First-principles data

Crystal  System  Functional  Remark  ⁶⁷Zn NMR quadrupolar coupling parameter C_Q [MHz]  EFG asymmetry parameter η
a-InGaZnO₄ obtained at a quenching rate of 270 K ps⁻¹  Zn atom (bonded to 4 O; to 5 O without the defect; 3.71 Å from the defect) at an O vacancy holding one H (charge +1; as H on metal; the missing O was bonded to 1 In, 1 Ga and 2 Zn; nearest metals Ga at 1.9 Å, In at 2.2 Å, Zn at 2.3 Å, Zn at 2.5 Å and Zn at 3.6 Å)  r²SCAN  such values missed their lab check; a learned potential made the glass; includes a lasting rearrangement of the glass  21.2  0.76